{"compound": "a-GaZnO (Ga:Zn = 1:2)", "system": "O atom (bonded to 3 Ga; 3.76 Å from the defect) at interstitial H (charge +1; as a hydroxyl; nearest metals Ga at 2.5 Å, Zn at 2.6 Å, Zn at 2.7 Å, Ga at 2.8 Å and Zn at 3.0 Å)", "method": "LAK on r²SCAN geometries", "remark": "such values missed their lab check; a learned potential made the glass; includes a lasting rearrangement of the glass", "¹⁷O quadrupole coupling C_Q (eQV_zz/h) [MHz]": 4.59}
{"compound": "ZB gallium arsenide", "system": "N_As–H_i center, charge 0, spin 1/2, about C3v symmetry, nucleus: As with 4 Ga at 2.43 to 2.45 Å, 2.43 Å from the atom with the most spin, mean of 3 alike", "method": "PBEsol on HSE06 geometries", "eQV_zz/h at the ⁷⁵As nucleus [MHz]": 11.7, "Voronoi spin population of the atom [electrons]": 0.047}
{"compound": "bare TiN(100)", "system": "reaction H2O → OH* + H* (dissociative adsorption), 1.16 nm² cell", "method": "RPBE//r²SCAN+rVV10", "remark": "r2SCAN+rVV10 missed its lab check on barriers; its electronic state is in doubt", "activation energy with respect to the adsorbed reactant [eV]": 0.47, "E_TS relative to separated reactants [eV]": 0.29, "backward reaction barrier [eV]": 0.24}
{"compound": "hexagonal niobium disilicide", "space_group": "P6222, No. 180", "system": "one B atom captured by the Si monovacancy, B uptake from B2H6 with H2 evolution, at a site bordered by 7 Si and 5 Nb, counting the cost of creating the vacancy by moving one Si to its elemental phase", "method": "PBEsol on rescaled r²SCAN geometries", "remark": "not checked against measurements", "heat of solution without zero-point correction [eV]": 1.84, "ΔE_sol (with r2SCAN ZPE correction) [eV]": 1.46}
{"compound": "C at the Σ11(332)[1-10] STGB in bcc W", "system": "solute in interstitial positions, 1.06 per nm² of boundary area", "method": "PBEsol with spin–orbit coupling + Landauer transport", "remark": "the same calculation in r2SCAN missed its lab check on pure metals' clean boundaries; the functionals differ widely on the added resistance; may not be converged", "excess specific resistance relative to the clean boundary [fΩ m²]": -0.2, "RA product [fΩ m²]": 1.77, "R̄ [%]": 58.2, "conductance per area from the Landauer formula [×10¹⁵ S/m²]": 0.3289}
{"compound": "tmeda adsorbed on Al-terminated NiAl(100)", "system": "tmeda: tetramethylethylenediamine", "method": "detailed balance with unit sticking on r²SCAN+rVV10//rev-vdW-DF2", "remark": "the same calculation in rev-vdW-DF2 missed its lab check on binding energies", "log10 k_des (s⁻¹) at 200 °C": 0.3, "log10 k_des (s⁻¹) at 300 °C": 3.6, "log10 k_des (s⁻¹) at 400 °C": 5.9}
{"compound": "Cl dopant at the O site of amorphous In-Zn-O with cation ratio In:Zn = 1:5", "system": "O site, d(O–Zn) = 1.96, 1.99, 2.01, 2.09 Å in the pristine structure", "method": "DD-PBE0", "remark": "a learned potential made the glass; not checked against measurements; one site in one model", "Fermi level, counted upwards from the conduction band minimum, at which the ion takes two electrons and parts into a neutral O vacancy and a distant ion (charge +1) [eV]": 0.58}
{"compound": "amorphous In-Ga-Zn-O (In:Ga:Zn = 2:1:3)", "system": "H atom (neighbours Zn at 1.66 Å (which has 3 O), Zn at 1.72 Å (3 O); nearest O at 2.77 and 2.97 Å) at an O vacancy holding one H (charge +1; as H on metal; the missing O was bonded to 1 Ga and 3 Zn; nearest metals Zn at 1.8 Å, Zn at 2.0 Å, Zn at 2.3 Å, Ga at 2.9 Å and Zn at 3.4 Å)", "method": "LAK on r²SCAN geometries", "remark": "such values missed their lab check, which had only other elements; a learned potential made the glass", "²H QCC (C_Q) [MHz]": 0.049, "asymmetry parameter η of the electric field gradient tensor": 0.84}
{"compound": "near-interface Zn_Al in an a-Al2O3/a-InGaZn4O7 stack", "system": "site in the amorphous Al2O3 film, 1.9 Å off interface 2, CN = 5 (O)", "method": "r²SCAN", "remark": "one site in one model; shallow levels aren't counted", "q(E_F = E_VBM), a-InGaZn4O7 [e]": 1, "thermodynamically stable charge state for E_F at the a-InGaZn4O7 CBM [e]": -1}
{"compound": "amorphous In-Ga-Zn-O (In:Ga:Zn = 3:1:1)", "system": "H atom (neighbours Ga at 1.58 Å (which has 3 O), In at 2.23 Å (4 O); nearest O at 2.29 and 2.47 Å) at an O vacancy with one H 3.0 Å away (charge 0; as H on metal; the missing O was bonded to 2 In, 1 Ga and 1 Zn; the metals nearest to the vacant site are In at 2.0 Å, In at 2.1 Å, In at 2.5 Å, Zn at 2.6 Å and Ga at 3.2 Å)", "method": "r²SCAN", "remark": "not checked against measurements; a learned potential made the glass; this form is never the stable one in HSE06", "one-third of the trace of the ¹H hyperfine tensor [MHz]": 51.4, "¹H hyperfine interaction along the principal axis of weakest coupling [MHz]": 49.6, "¹H A-tensor principal value (middle by absolute value) [MHz]": 51.3, "strongest principal hyperfine coupling to the hydrogen-1 nucleus [MHz]": 53.3}
{"compound": "hexagonal ruthenium", "space_group": "P63/mmc, No. 194", "system": "Al-Cl complex (substitutional Al and off-center substitutional Cl on two Ru sites), separated by 2.88 Å, their lattice sites by 2.71 Å, 1 host atom adjacent to both, 3 Ru around Cl, 96-site supercell", "method": "r²SCAN", "d_min(Cl-Ru) [Å]": 2.30, "off-centre shift of chlorine relative to its lattice site [Å]": 0.54}
{"compound": "asymmetric Σ75 boundary between bcc Mo grains with (3 -4 0) and (2 -11 10) boundary planes, misorientation 52.2°, with an interstitial S atom", "system": "rank 49 among 93 sites, lowest MLIP energy first, solute density 0.67 nm⁻²", "method": "r²SCAN + Landauer transport", "remark": "this method missed its lab check on pure metals' clean boundaries", "excess specific resistance relative to the clean boundary [fΩ m²]": 0.048, "RA product [fΩ m²]": 0.992, "mean electron reflectance with the (3 -4 0) grain as the incident side [%]": 54.2, "mean electron reflectance with the (2 -11 10) grain as the incident side [%]": 53.5, "conductance per area from the Landauer formula [×10¹⁵ S/m²]": 0.5430}
{"compound": "gas-phase oxidative addition Ru(cod)(CO)2 + CH3OH → RuH(CH3O)(cod)(CO)2", "system": "cod: 1,5-cyclooctadiene", "method": "r²SCAN-D4//ωB97X-D3(BJ)", "remark": "the same calculation in ωB97M-V missed its lab check on activation energies", "singlet TS enthalpy relative to isolated reactants (T = 298 K) [kJ mol⁻¹]": 56.6}
{"compound": "vacuum-separated HfO2 (001) slab containing 6 cation planes and constructed from the tetragonal structure (space group P42/nmc)", "system": "atomic oxygen chemisorbed as peroxide, 1 per side in each 25 Å² surface cell, axes of the 3.6 × 3.6 × 5.2 Å cell", "method": "PBEsol on r²SCAN+rVV10 geometries", "remark": "not checked against measurements; the bare film is only metastable; it may have no barrier to the lower form; only metastable", "energy to add oxygen from O2 to the adsorbate-free film as peroxide, per added atom (negative if downhill) [eV]": -0.064}
{"compound": "TiI4(g) + 6 SiH3Cl(g) → TiSi2(s) + SiI4(g) + 3 SiH2Cl2(g) + 6 H2(g)", "method": "RPBE//rev-vdW-DF2", "remark": "this method missed its lab check, putting depositions too far uphill", "electronic energy of reaction [eV]": 0.30, "reaction free energy at 200 °C with each gas at 1 bar [eV]": -1.07, "reaction free energy at 300 °C with each gas at 1 bar [eV]": -1.32, "reaction free energy at 400 °C with each gas at 1 bar [eV]": -1.57}
{"compound": "dangling bond on a Si atom back-bonded to three Si atoms, with S added, near the interface between HfO2 and Si(001)", "system": "interface 1 (HfO2 on the upper Si(001) face), 0.6 Å into the Si", "method": "r²SCAN", "remark": "one site in one model; the site was built around H, so may be tight; a lower structure may be missing; the passivant also bonds to other atoms; a nearby site is lower; a lower state of another sort isn't counted; its depth differs with its charge; not checked against measurements", "energy required to remove the S atom to a free neutral atom at fixed defect charge -1 [eV]": 3.80}